First-principles data

MoScO4 (Pbcn) was studied in r2SCANh, where its magnetic moment equals 0.00 μB/atom.

Within band alignment in G0W0 (on r2SCAN's bands), the (110) surface plane of Zn3CdS4 (P-43m) is found to have an ionisation energy by G0W0 of 7.27 eV.

The (110) surface plane of inverse perovskite SnSr3O was studied in RPBE, where its adsorption energy of H by RPBE equals -0.34 eV.

Within r2SCAN+rVV10, Nb2TiC2 (R-3m) is found to have a magnetic moment of 0.00 μB/atom.